Relaxed structures from a DFT study of SiH3SiH2 adsorbed on Si-terminated CoSi2(111) precovered with 3.6 CO per nm²

They can include metastable forms and reference structures, such as a clean host or a free molecule. Learned potentials proposed many of the starting structures, and made any amorphous part.

A slab (C4Co36H5O4Si74), relaxed in rev-vdW-DF2 with the first 54 atoms held:
123
Lattice="11.3475 0 0 -5.6737 9.8272 0 0 0 30" pbc="T T F"
Si 0 2.184 6
Si 3.783 2.184 6
Si 7.565 2.184 6
Si -1.891 5.46 6
Si 1.891 5.46 6
Si 5.674 5.46 6
Si -3.782 8.735 6
Si 0 8.735 6
Si 3.783 8.735 6
Co 1.891 1.092 6.772
Co 5.674 1.092 6.772
Co 9.456 1.092 6.772
Co 0 4.368 6.772
Co 3.783 4.368 6.772
Co 7.565 4.368 6.772
Co -1.891 7.643 6.772
Co 1.891 7.643 6.772
Co 5.674 7.643 6.772
Si 0 0 7.544
Si 3.783 0 7.544
Si 7.565 0 7.544
Si -1.891 3.276 7.544
Si 1.891 3.276 7.544
Si 5.674 3.276 7.544
Si -3.783 6.552 7.544
Si 0 6.552 7.544
Si 3.783 6.552 7.544
Si 1.891 1.092 9.088
Si 5.674 1.092 9.088
Si 9.456 1.092 9.088
Si 0 4.368 9.088
Si 3.783 4.368 9.088
Si 7.565 4.368 9.088
Si -1.891 7.643 9.088
Si 1.891 7.643 9.088
Si 5.674 7.643 9.088
Co 0 0 9.861
Co 3.783 0 9.861
Co 7.565 0 9.861
Co -1.891 3.276 9.861
Co 1.891 3.276 9.861
Co 5.674 3.276 9.861
Co -3.783 6.552 9.861
Co 0 6.552 9.861
Co 3.783 6.552 9.861
Si 0 2.184 10.633
Si 3.783 2.184 10.633
Si 7.565 2.184 10.633
Si -1.891 5.46 10.633
Si 1.891 5.46 10.633
Si 5.674 5.46 10.633
Si -3.782 8.735 10.633
Si 0 8.735 10.633
Si 3.783 8.735 10.633
Si 7.549 0.022 12.149
Si 5.649 9.824 12.149
Si 3.793 0.014 12.164
Si -1.883 3.28 12.151
Si 1.863 3.299 12.158
Si 5.661 3.261 12.157
Si -0.009 6.536 12.164
Si 3.79 6.568 12.154
Si 7.539 6.57 12.164
Co -0.013 2.168 13.006
Co 3.747 2.204 12.996
Co 7.575 2.2 13.001
Co 5.661 5.441 12.994
Co -1.921 5.463 12.963
Co 1.903 5.482 13.009
Co 0.005 8.722 12.968
Co -3.791 8.763 12.951
Co 3.749 8.757 13.003
Si 1.875 1.095 13.693
Si 5.659 1.098 13.679
Si 9.444 1.1 13.704
Si -0.015 4.378 13.685
Si 3.772 4.375 13.706
Si 7.553 4.373 13.698
Si -1.91 7.653 13.688
Si 1.881 7.655 13.693
Si 5.664 7.653 13.671
Si -1.983 5.467 15.228
Si 0.012 8.692 15.232
Si -3.783 8.781 15.218
Si -0.025 2.147 15.275
Si 3.709 2.211 15.267
Si 7.597 2.213 15.273
Si 5.682 5.421 15.265
Si 1.931 5.516 15.284
Si 3.707 8.776 15.271
Co 5.648 1.096 15.989
Co -0.022 4.394 15.995
Co 5.654 7.655 15.977
Co -1.932 7.658 16.093
Co 1.866 1.108 16.404
Co 9.439 1.115 16.433
Co 3.77 4.385 16.407
Co 7.538 4.375 16.398
Co 1.868 7.686 16.445
Si 3.837 0.003 16.591
Si 5.648 3.176 16.627
Si 1.781 3.349 16.64
Si -0.049 6.521 16.59
Si 3.86 6.616 16.634
Si 5.656 9.733 16.64
Si 7.454 0.061 16.665
Si -1.82 3.359 16.662
Si -3.837 6.651 16.652
H 2.822 7.426 17.704
C 1.892 1.133 18.146
C 7.425 4.3 18.137
C 3.753 4.389 18.148
C 9.44 1.094 18.176
Si -1.647 7.409 18.374
Si 0.854 7.619 18.601
H -1.992 6.109 19.032
O 9.438 1.08 19.339
O 1.901 1.151 19.309
O 7.343 4.237 19.296
O 3.745 4.395 19.311
H -2.088 8.497 19.309
H 0.901 8.965 19.267
H 1.444 6.606 19.527
